First-principles data

With transition-state theory on optB88-vdW//r2SCAN+rVV10 (no better than guessing on published processes), we obtain for the initial uptake of HfCl4 after the inhibitor (dimethylamino)trimethylsilane (100 Pa; a layer with a one-molecule gap in each cell wherever it stays) on bare Cu(111) vs. the (0001) face of β-Si₃N₄ with 6.0 OH and 6.0 NH per nm² (precursor partial pressure 10 Pa) (remark: r2SCAN+rVV10 missed its lab check on sticking probabilities; first steps on ideal surfaces, not a film's selectivity; the limits are for a further step that takes 1 s or no time; the slab has a lower form; this approach missed its lab check on selectivity; uptake on hydroxylated Si3N4 is rough) a lower-bound log₁₀ uptake-rate ratio, Cu(111)/hydroxylated Si₃N₄, at 150 °C of -8.1, a lower-bound log₁₀ uptake-rate ratio, Cu(111)/hydroxylated Si₃N₄, at 250 °C of -9.6, a lower-bound log₁₀ uptake-rate ratio, Cu(111)/hydroxylated Si₃N₄, at 350 °C of -10.6, an upper limit of log10 of the uptake rate on Cu(111) over that on hydroxylated Si₃N₄ at 150 °C of 0.0, an upper limit of log10 of the uptake rate on Cu(111) over that on hydroxylated Si₃N₄ at 250 °C of 0.0 and an upper limit of log10 of the uptake rate on Cu(111) over that on hydroxylated Si₃N₄ at 350 °C of 1.7.